Calculated properties

crystal; space group; functional; result
orthorhombic OsO2; Pbcn; r2SCAN; "shear modulus of elasticity 98 GPa; modulus of elasticity 263 GPa"
rhombohedral TaInBr3; R-3; r2SCAN; "shear modulus of elasticity 8 GPa; modulus of elasticity 20 GPa"
tetragonal ZnCdHg2Te4; I-42m; r2SCAN+rVV10; "shear modulus of elasticity 16 GPa; modulus of elasticity 42 GPa"
hexagonal MoTi2Si2N6; P63/mmc; r2SCAN; "shear modulus of elasticity 74 GPa; modulus of elasticity 183 GPa"
CaTe2; Pa-3; r2SCAN+rVV10; "shear modulus of elasticity 12 GPa; modulus of elasticity 33 GPa"
orthorhombic In3As2P; Imm2; r2SCAN+rVV10; "shear modulus of elasticity 30 GPa; modulus of elasticity 78 GPa"
orthorhombic Pt3ZnO7; Pmn21; r2SCAN+U; "shear modulus of elasticity 76 GPa; modulus of elasticity 205 GPa"
YMg2; Fd-3m; r2SCAN; "shear modulus of elasticity 24 GPa; modulus of elasticity 62 GPa"
Mg10N; P-3m1; r2SCAN; "shear modulus of elasticity 26 GPa; modulus of elasticity 65 GPa"
monoclinic Ti3Y2O9; P21/c; r2SCAN; "shear modulus of elasticity 95 GPa; modulus of elasticity 244 GPa"
Mn3CoPd2; P-3m1; r2SCAN; "shear modulus of elasticity 72 GPa; modulus of elasticity 187 GPa"
monoclinic ordered W0.5Mo0.5Te2; Cm; r2SCAN; "shear modulus of elasticity 19 GPa; modulus of elasticity 46 GPa"
ZrGeO4; I41/a; r2SCAN; "shear modulus of elasticity 98 GPa; modulus of elasticity 257 GPa"
monoclinic Fe3Co2Se13; P21/m; r2SCAN; "shear modulus of elasticity 41 GPa; modulus of elasticity 99 GPa"
BaIr4Si4; I4/m; r2SCAN; "shear modulus of elasticity 62 GPa; modulus of elasticity 165 GPa"
LiY2NCl2; P-3m1; r2SCAN+D4; "shear modulus of elasticity 46 GPa; modulus of elasticity 112 GPa"
WMoF6; R-3; r2SCAN+U+rVV10; "shear modulus of elasticity 17 GPa; modulus of elasticity 44 GPa"
cubic Fe12Y11C18; I-43m; r2SCAN; "shear modulus of elasticity 93 GPa; modulus of elasticity 232 GPa"
La2Si2As2P3H; P21; r2SCAN; shear modulus of elasticity 42 GPa
cubic V2SiS4; Fd-3m; r2SCAN+rVV10; "shear modulus of elasticity 52 GPa; modulus of elasticity 133 GPa"
cubic Au6RhLi4Ge6; Im-3m; PBEsol; "shear modulus of elasticity 44 GPa; modulus of elasticity 115 GPa"
trigonal In2ScS4; P-3m1; r2SCAN+rVV10; "shear modulus of elasticity 17 GPa; modulus of elasticity 43 GPa"
tetragonal LiSiC2; I-4m2; r2SCAN; "shear modulus of elasticity 37 GPa; modulus of elasticity 96 GPa"
tetragonal Bi2Pd2TiCa; I-42d; r2SCAN; "shear modulus of elasticity 37 GPa; modulus of elasticity 98 GPa"
monoclinic AsTe2; P21/c; r2SCAN+D4; "shear modulus of elasticity 11 GPa; modulus of elasticity 27 GPa"
tetragonal Pd2Fe3; P4/mmm; r2SCAN; "shear modulus of elasticity 54 GPa; modulus of elasticity 146 GPa"
monoclinic Mg3Rb2Te4; Pm; r2SCAN+rVV10; "shear modulus of elasticity 8 GPa; modulus of elasticity 20 GPa"
GdCuO3; Pbcm; r2SCAN; "shear modulus of elasticity 65 GPa; modulus of elasticity 169 GPa"
rhombohedral Ga12Sc7La12SbO48; R-3; r2SCAN; "shear modulus of elasticity 71 GPa; modulus of elasticity 185 GPa"
tetragonal SnNi2Ti2; P42/mnm; r2SCAN; "shear modulus of elasticity 80 GPa; modulus of elasticity 205 GPa"
Co2C; Pnnm; r2SCAN; "shear modulus of elasticity 115 GPa; modulus of elasticity 299 GPa"
hexagonal Mn3V2Ge3; P63/mcm; r2SCAN; "shear modulus of elasticity 67 GPa; modulus of elasticity 170 GPa"